Hg2KF5 in Immm, orthorhombic
functional: PBEsol
bulk modulus K: 51 GPa